Computed values

- YCuCl (P-3m1, #164): optB86b-vdW E_exf 16.7 meV Å⁻²
- CaY3Au4 (Im-3m, #229): GGA-PBE net magnetization 0.0 μ_B/atom
- KSbS2 (C2/c, #15): r²SCAN+rVV10 pressure coefficient of the mean refractive index 71.11 10⁻³ per GPa, maximum acousto-optic figure of merit M_2 for longitudinal waves 249.7 10⁻¹⁵ s³/kg, Brillouin figure (n⁷p²/ρv)_max 3456.5 10⁻⁹ m² s/kg
- LaAgCd (P-62m, #189): anisotropic Eliashberg theory in PBEsol T_c obtained by solving the anisotropic Eliashberg equations 2.1 K
- LuAsOI (P-3m1): rev-vdW-DF2 E_form -2.0 eV per atom
- Cs2LiTaS4 (Fddd, #70): r²SCAN net magnetization 0.0 μ_B/atom
- 3R-ZrCl2 (R3m): a calculation of masses (PBEsol's bands fitted to HSE06's, with spin-orbit coupling) minimum vertical separation between the two lowest conduction bands near the CBM (HSE06) 0.87 eV
- (NO)(ClF2) (P2_1/m, #11): the Bethe-Salpeter equation (on r²SCAN's bands) BSE binding energy of the lowest singlet exciton 1.826 eV, energy offset ΔE of the lowest optically bright exciton from the lowest singlet state 185 meV, total oscillator strength of the lowest bright exciton 2.73 per nm³, f_osc (first bright exciton, optimal polarization) 8.2 per nm³, singlet-triplet splitting of the lowest excitons 262.6 meV